Al<sub>3</sub>AuY<sub>3</sub>Si<sub>2</sub> in No. 189 was studied in DFT-r2SCAN, where its density of states N(E) averaged over approximately E<sub>F</sub> ± 0.2 eV equals 0.479 states/eV per atom.
PtIr<sub>2</sub>Co<sub>3</sub>Ti<sub>2</sub> in No. 12 was studied in SOGGA, where its atomic volume equals 12.7 Å3/atom.
Within PBEsol+DMFT, Cd<sub>Au</sub> in GaCr<sub>4</sub>AuS<sub>8</sub> in No. 216 (1 in 4) (remark: not the ground state) is found to have a highest long-lived on-site d-electron moment in the paramagnetic (PM) phase of 3.040 Bohr magnetons and a largest instantaneous d-shell moment m<sub>inst</sub> of 3.278 Bohr magnetons.
NiRuWSi<sub>3</sub>(11-20) surface in No. 160 (7.8 Å film) was studied in BEEF-vdW, where its E<sub>vac</sub> − E<sub>F</sub> equals 4.97 eV.
ordered Zr<sub>0.5</sub>Ti<sub>1.5</sub>VC<sub>3</sub>(110) surface in No. 12 (8.7 Å film) was studied in r2SCAN+D3(BJ)-ATM+SOC (remark: doubtful: it includes the strain energy of another functional's geometry), where its surface energy equals 2.79 J/m2.
Within rev-vdW-DF2, a neutral S vacancy (site 4 of 4) in Hf2ZrTaS8 in P2/m (24-atom cell) is found to have a density of states N(E) averaged over approximately E<sub>F</sub> ± 0.4 eV of 0.267 states/eV per atom.
Within DFT-HSE06, Cu<sub>9</sub>Ag(110) surface in No. 47 (6.3 Å film) is found to have an E<sub>vac</sub> − E<sub>F</sub> of 4.57 eV.
Within DFT (LDA), ordered Hf<sub>0.5</sub>Ti<sub>0.5</sub>NiSi(11-20) surface in No. 160 (4.0 Å film) (remark: doubtful: the gap is so narrow that the bands may be crossed or inverted) is found to have a calculated direct gap E<sub>g</sub>,dir of 0.244 eV.
Within PET-OMat-S (machine-learned potential), neutral v<sub>N</sub> (site 1 of 5) in VNb<sub>3</sub>TaN<sub>5</sub> in No. 38 (50-atom cell, from the pure elements) is found to have an E<sub>form</sub> of 3.23 eV.
Within DFT-r2SCAN, P<sub>Se</sub> in Zn<sub>2</sub>CdSSe<sub>2</sub> in No. 119 (1 in 10) is found to have a total magnetic moment per cell of 1 Bohr magnetons and a highest spin moment of any atom of 0.316 Bohr magnetons.
Within HSEsol, V<sub>2</sub>AgLi<sub>5</sub>S<sub>6</sub>Se<sub>2</sub> in No. 8 is found to have an E<sub>onset</sub> (α = 10 μm⁻¹) of 2.887 eV, a R at 589 nm of 15.17 %, a refractive index at 589 nm of 2.276, a k (589 nm) of 0.000, a refractive index at 193 nm of 1.383 and a k (193 nm) of 1.255.
Within DFT-PBEsol, neutral Ti<sub>Mn</sub> in MnB<sub>2</sub>TiO<sub>6</sub> in No. 148 (40-atom cell) (remark: doubtful) is found to have a calculated width of the largest electronic gap close to E<sub>F</sub> of 0.698 eV.